Formula & Symmetry & System & Functional & Result \\
\hline
NbSe2Br2 & C2/m & sheet, 1 layer & DFT (LDA) & ionization energy 5.4 eV \\
Co3Ni8 & C2/m & - & HSEsol & net magnetic moment 1.1 μB/atom \\
CrZn2MgN4 & Pmn21 & Ga_Zn center, 1 out of 8 & DFT-r2SCAN & lattice constant a 6.452 Å; lattice constant b 5.505 Å; lattice constant c 5.191 Å; mean distance from the doped site to its 4 nearest neighbours 1.942 Å; change in volume per atom 0.070 % \\
(010)-oriented IrCs4O4 surface & C2/m & t_film = 6.7 Å & DFT-r2SCAN & largest spin moment on one atom 1.634 μB \\